DFT results

Compound; Symmetry; System; Functional; Remark; Result
rhodium aluminide; Pm-3m; tantalum replacing rhodium; optB86b-vdW on r2SCAN geometries; -; Ta site moment, m(Ta) 0 μ_B
amorphous In-Ga-Zn oxide (In:Ga:Zn = 2:1:3); -; O atom (neighbours Ga at 1.83 Å (which has 4 O), Zn at 1.91 Å (4 O), In at 2.08 Å (5 O)), defect-free, quenched sample 3; r2SCAN ΔSCF; "not checked against measurements; a learned potential made the glass"; O 1s core-level shift (CLS) from the mean O binding energy in the pristine film 0.00 eV
amorphous InGaZn4O7 capped with amorphous Al2O3; -; "added F atom (bonded to 2 In at 2.10 to 2.14 Å with an angle of 106°; 1.0 Å into the amorphous InGaZn4O7 from the interface) at an O vacancy with added F (charge +1; 1.0 Å into the amorphous InGaZn4O7 from the interface) in a stack"; PBEsol ΔSCF on HSE06 geometries; "atoms' shifts narrowly missed their lab check; one small model of the interface; includes a wider rearrangement of the stack"; F 1s core-electron binding energy (CEBE) relative to Ev of amorphous InGaZn4O7, after one-point calibration to experiment 683.68 eV
gallium zinc oxide (amorphous, 1 Ga per 2 Zn); -; "Zn atom (bonded to 4 O; 2.16 Å from the defect) at interstitial H (charge -1; as a hydroxyl; nearest metals Zn at 2.2 Å, Zn at 2.4 Å, Zn at 2.4 Å, Zn at 2.4 Å and Zn at 2.7 Å)"; LAK on r2SCAN geometries; "such values missed their lab check; a learned potential made the glass; metals trap two of the electrons, and in HSE06 such forms are almost never as stable as charge +1; includes a lasting rearrangement of the glass"; C_Q (e²qQ/h) of ⁶⁷Zn -13.3 MHz
the aqueous cleavage of the Si-O bond of Si(OH)2F-OSi(OH)3 (a cluster model of SiO2) by F⁻; -; 2 further explicit waters, etchant at 1 mol/L, associative path; ωB97M-V/C-PCM//B3LYP-D4; this method missed its lab check; "reactant-complex free energy at 25 °C, referenced to the free reactants -27.9 kJ/mol; free energy of the Si–F bond-forming transition state TS1 relative to the isolated reactants at 25 °C -7.5 kJ/mol; ΔGIM relative to the sum of the isolated reactants (adduct intermediate, T = 25 °C) -31.9 kJ/mol; relative free energy of TS2 at 25 °C (Si-O cleavage, separated reactants taken as zero) 29.6 kJ/mol; product-complex free energy at 25 °C, referenced to the free reactants -22.4 kJ/mol"
GaAs(110), with one OH on each top Ga and one H on each top As; -; "Cl atom (in Cl3Ti; bonded to Ti; accepting an H bond from O; one of 3 alike) of the adsorbed product of the step O-H* + TiCl4 → O-TiCl3* + HCl, coverage 0.74 per nm²"; r2SCAN on r2SCAN+rVV10 geometries; "the surface is metastable, as it has a lower form; the product may have lower forms"; "Q_Bader of Cl (ground state) -0.57 e; final-state partial charge on Cl from Bader analysis, including the charge of the core hole 0.10 e; number of electrons gained by the adsorbate on core-hole formation from Bader analysis, which overestimates the charge transfer 0.22"
reaction HCOOH* → HCO* + OH* on Ir(111) precovered with 1.9 (MeCp) per nm²; -; A = 1.61 nm²; harmonic transition-state theory on optB88-vdW//rev-vdW-DF2; "the same calculation in rev-vdW-DF2 missed its lab check on clean surfaces' barriers; any barrier to entering the layer is left out"; log10 of the reactive sticking probability at 300 °C, assuming no blocking by the layer -1.8
amorphous In-Ga-Zn oxide (In:Ga:Zn = 1:4:1); -; "O atom (bonded to 1 In, 1 Ga and 1 Zn; 2.98 Å from the defect) at interstitial H (charge -1; as H on metal; nearest metals Ga at 1.5 Å, Ga at 2.6 Å, Ga at 2.6 Å, In at 2.9 Å and Zn at 3.2 Å)"; DFT-r2SCAN; "such values missed their lab check; a learned potential made the glass; usually not the lowest form at this charge; includes a lasting rearrangement of the glass"; "C_Q (e²qQ/h) of ¹⁷O 5.75 MHz; asymmetry parameter of the nuclear quadrupole interaction 0.33"
Ga_As near the HfO2/GaAs(110) interface; -; 1.1 Å into the GaAs from interface 1, the upper (110) face of GaAs against HfO2, at a site bonded to 3 Ga + 1 Hf, Fermi level at the VBM of GaAs, against α-Ga and grey As; HISS; "one site in one model; a hybrid's energy for a metal is a doubtful reference; not checked against measurements"; "formation energy for a defect charge of +2 2.05 eV; formation energy for a defect charge of +1 1.88 eV; formation energy for a defect charge of 0 1.77 eV"
zinc-blende Si0.5Ge0.5; F-43m; vanadium at an interstitial site, an ordered alloy, charge +2, spin 3/2, about Td symmetry, nucleus: V with 4 Si at 2.51 Å and 6 Ge at 2.81 to 2.82 Å, part of the defect and with the most spin; r2SCAN on HSE06 geometries; -; Voronoi spin population of the atom 2.324 electrons
orthorhombic Hf0.5Zr0.5O2 sandwiched between W(001) electrodes; -; "added F atom (bonded to 2 Hf at 2.17 to 2.24 Å and 1 W at 2.20 Å; 2.1 Å into the orthorhombic Hf0.5Zr0.5O2 from the electrode's outer plane that the polarization points towards) at F on O's site (2.1 Å into the orthorhombic Hf0.5Zr0.5O2 from the electrode's outer plane that the polarization points towards) in a stack"; LAK ΔSCF on r2SCAN geometries; "atoms' shifts narrowly missed their lab check; one small model of the interface; the oxide's binding energies are probably too high"; Fermi-level-referenced F 1s binding energy (calibrated with one measured line) 686.35 eV
(2×1) reconstruction of clean Si(001); -; band of the Si-H stretch of SiH bonded to three Si (one mode per cell) at the reacting site after the step SnH4(g) → SnH3* + H* (at neighbouring atoms of two dimers in one row (bare Si and bare Ge)), simulation cell of 2.4 nm²; DFT-PBEsol; "not checked against measurements; the product may have lower forms"; infrared intensity I⊥ (per cell, field perpendicular to the surface plane) 8.3 km/mol